| Formula | Symmetry | Case | Functional | Remark | Result |
|---|---|---|---|---|---|
| wurtzite AlN | P63mc | Sc on Al's site next to Y on Al's site, charge -1, spin 1/2, about C1 symmetry, nucleus: Al with 4 N at 1.83 to 1.91 Å, 3.13 Å from the atom with the most spin | r²SCAN on HSE06 geometries | - | ²⁷Al nuclear quadrupole coupling constant (NQCC) 3.65 MHz; Voronoi atomic spin population ρ 0.007 electrons |
| corundum (Al2O3) | - | tantalum-for-aluminum substitution, charge 0, spin 1, about C3 symmetry, nucleus: Al with 6 O at 1.84 to 1.98 Å, 3.57 Å from the atom with the most spin, mean of 3 alike | HSE06 | the sign means little, as η is near 1 | ²⁷Al nuclear quadrupole coupling constant (NQCC) 2.38 MHz; EFG asymmetry parameter η 0.98 |